Simulation summary

| compound | space group | method | E_f [eV per atom] |
|---|---|---|---|
| Ru2SiO6 | P21 | r2SCAN | -1.7 |
| AlSiSe3 | P-31m, no. 162 | r2SCAN+rVV10 | -0.7 |
| FeZn2CuO4 | P-3m1, no. 164 | HSE06 | -1.4 |
| Bi2Ag2O3 | P4/nmm, no. 129 | r2SCAN+rVV10 | -0.7 |
| Bi4Te5 | P-3m1, no. 164 | r2SCAN+rVV10 | -0.2 |
| Ga2N | C2221 | r2SCAN | -0.4 |
| InLi4O2 | R-3m, no. 166 | r2SCAN | -1.6 |
| Zn2HgO3 | Pmn2_1, no. 31 | r2SCAN+rVV10 | -1.1 |
| FeInHf2O6 | Pca21 | r2SCAN+U | -2.9 |
| Al2MnCaO6 | P2_12_12_1, no. 19 | r2SCAN+U | -3.0 |
| Sc2B3N5 | P2_1/c, no. 14 | r2SCAN | -1.6 |
| VNbSrO6 | P2_12_12, no. 18 | r2SCAN | -3.0 |